First-principles data

- PtNbSi (Pnma, No. 62), point defect Co(Pt), x_Co = 12.5%: r2SCAN+SOC density of states within about 0.4 eV of the Fermi level 0.523 states/eV per atom
- ordered BaMg2In0.5Ga1.5 (P-4m2, No. 115): HSE density of states within about 0.4 eV of the Fermi level 0.526 states/eV per atom
- YbRu2Si2 (I4/mmm), neutral Si vacancy, 25-atom cell: GGA-PBEsol (remark: doubtful: the average over energy may be far from the value at the Fermi level itself, and can even change the other way) density of states within about 0.4 eV of the Fermi level 3.167 states/eV per atom
- BC2V6 (R-3): WC density of states within about 0.4 eV of the Fermi level 0.753 states/eV per atom
- SnGa6AgCa2 (P-4m2, No. 115): HSE density of states within about 0.4 eV of the Fermi level 0.196 states/eV per atom
- YPd6Ga4 (P-6m2), neutral Y-on-Pd antisite (4-fold site), 33-atom cell: HSE12 density of states within about 0.4 eV of the Fermi level 0.288 states/eV per atom
- AlPtHf (P-62c, No. 190), point defect Zr(Hf), 1/12 substitution: HSEsol density of states within about 0.4 eV of the Fermi level 0.288 states/eV per atom
- MgHfAl2 (P4/mmm), neutral Mg vacancy, 32-atom cell: mBEEF density of states within about 0.4 eV of the Fermi level 0.316 states/eV per atom
- CuNiCoSi (F-43m, No. 216), point defect Ir(Co), 1/8 substitution: EV93 density of states within about 0.4 eV of the Fermi level 0.590 states/eV per atom, spin polarisation near the Fermi level -1.17 %
- IrTi3O (Cmcm, No. 63): r2SCAN+rVV10 density of states within about 0.4 eV of the Fermi level 0.625 states/eV per atom
- Cu2YSb2S2O4 (I4/mmm, No. 139), point defect Br(S), 1/8 substitution: HSE06+D3(BJ) density of states within about 0.4 eV of the Fermi level 0.169 states/eV per atom
- nickel, point defect Zr(Ni), 1/27 substitution: r²SCAN density of states within about 0.4 eV of the Fermi level 1.138 states/eV per atom, spin polarisation near the Fermi level -71.95 %, net spin moment of the cell 16.84 μB, largest spin moment on one atom 0.855 μB
- L12 Cu3Au, point defect Li(Cu), 1/24 substitution: HSE density of states within about 0.4 eV of the Fermi level 0.231 states/eV per atom
- Zr2PtGa3 (P63/mmc): r²SCAN density of states within about 0.4 eV of the Fermi level 0.710 states/eV per atom
- PdTiGe (P31m, No. 157), point defect Nb(Pd), 1/9 substitution: GGA-PBEsol (remark: doubtful: the average over energy may be far from the value at the Fermi level itself, and can even change the other way) density of states within about 0.4 eV of the Fermi level 0.599 states/eV per atom
- NbPdGe (P-62m): MGGAC density of states within about 0.4 eV of the Fermi level 0.693 states/eV per atom
- W2MoCrN4 (P-6m2): GGA-PBEsol density of states within about 0.4 eV of the Fermi level 0.533 states/eV per atom
- SnTiZr (P4/nmm, No. 129), point defect Ta(Zr), 1/8 substitution: HSE density of states within about 0.4 eV of the Fermi level 0.676 states/eV per atom
- Sc2AsSe (R-3m, No. 166): r2SCAN+D3(BJ) density of states within about 0.4 eV of the Fermi level 0.413 states/eV per atom
- Ba5SbP2 (Fmmm, No. 69), neutral point defect V(P), 32 atoms/cell: HSEsol density of states within about 0.4 eV of the Fermi level 0.532 states/eV per atom
- Ni8Rh4WNb3 (I4/mmm, No. 139): GGA-PBEsol density of states within about 0.4 eV of the Fermi level 0.824 states/eV per atom, shear modulus (Hill average) 114.3 GPa, Young's modulus (Hill average) 298.4 GPa, highest zone-centre vibration of the computed cell 261.4 cm⁻¹, energy of mixing from WRhNi2 and NbRhNi2 in the P4/mmm structure 3.467 meV/atom, Poisson's ratio (Hill average) 0.305
- Sn2Sc6N (Fm-3m, No. 225): r²SCAN density of states within about 0.4 eV of the Fermi level 1.030 states/eV per atom
- HfCr2Al5 (C2/m): r²SCAN density of states within about 0.4 eV of the Fermi level 0.586 states/eV per atom
- Ti8In2C3N3 (P-3m1), W substituting for Ti (next to 6 C), 3.12% W: HSE density of states within about 0.4 eV of the Fermi level 0.270 states/eV per atom